Calculated properties

Compound, Method, Remark, Result
a-Zr-La-Si-O (cation ratio Zr:La:Si = 53:34:13), r²SCAN+rVV10, a learned potential made the glass, density 5.433 g/cm³; Young's modulus 102 GPa; mean coordination of the cations 6.31; mean bond length 2.231 Å; formation energy -3.63 eV/atom
a-IGTO (Sn:Ga:In = 57:35:8), r²SCAN+rVV10, a learned potential made the glass, density 6.215 g/cm³; Young's modulus 128 GPa; mean coordination of the cations 5.47; mean bond length 2.027 Å; formation energy -1.83 eV/atom
amorphous Ge41As28Te31, r²SCAN+rVV10, a learned potential made the glass, density 5.357 g/cm³; Young's modulus 34.7 GPa; mean coordination 3.15; mean bond length 2.582 Å; formation energy 0.0942 eV/atom
"cobalt-hafnium-boron metallic glass (68 at.% Co, 16 at.% Hf and 16 at.% B)", r2SCAN, a learned potential made the glass, density 10.15 g/cm³; mean coordination 11.9; mean bond length 2.524 Å; formation energy -0.0987 eV/atom
amorphous Hf65Si35 oxide, r²SCAN with HSE06's shift, a learned potential made the glass, calculated Tauc gap 5.75 eV; refractive index at 633 nm 1.873
amorphous Hf-doped La₂O₃ (5 cation % Hf), r²SCAN with HSE06's shift, a learned potential made the glass, calculated Tauc gap 4.84 eV; refractive index at 633 nm 2.100
"amorphous germanium-antimony-selenium (23 at.% Ge, 38 at.% Sb and 39 at.% Se)", r²SCAN+rVV10, a learned potential made the glass, density 5.275 g/cm³; Young's modulus 25.3 GPa; mean coordination 2.90; mean bond length 2.625 Å; formation energy -0.0549 eV/atom
amorphous arsenic-selenium (5 at.% As and 95 at.% Se), r²SCAN+rVV10, a learned potential made the glass, density 4.213 g/cm³; Young's modulus 11.5 GPa; mean coordination 2.04; mean bond length 2.365 Å; formation energy 0.0782 eV/atom
a-Zr-Ta-Lu-O (cation ratio Zr:Ta:Lu = 53:40:7), r²SCAN+rVV10, a learned potential made the glass, density 6.747 g/cm³; Young's modulus 109 GPa; mean coordination of the cations 6.14; mean bond length 2.080 Å; formation energy -3.38 eV/atom
a-Si-B-Ti-O (cation ratio Si:B:Ti = 53:25:22), r²SCAN+rVV10, a learned potential made the glass, density 2.417 g/cm³; Young's modulus 51.9 GPa; mean coordination of the cations 3.89; mean bond length 1.628 Å; formation energy -2.92 eV/atom
a-Si-Y-Al-O (cation ratio Si:Y:Al = 46:34:20), r2SCAN, a learned potential made the glass, calculated gap with tail states 4.63 eV
a-Zr-Lu-O (cation ratio Zr:Lu = 65:35), r²SCAN with HSE06's shift, a learned potential made the glass, calculated Tauc gap 5.13 eV; refractive index at 633 nm 2.134